Al7BN8 [Cm], vanadium replacing boron, alloy with ordered site occupancies by r²SCAN => distance from the V atom to its nearest neighbour, N (charge +2) 1.83 Å, displacement of the V atom from the lattice site (charge +2) 0.10 Å, distance from the V atom to its nearest neighbour, N (charge 0) 1.99 Å, displacement of the V atom from the lattice site (charge 0) 0.17 Å, distance from the V atom to its nearest neighbour, N (charge -1) 2.09 Å, displacement of the V atom from the lattice site (charge -1) 0.24 Å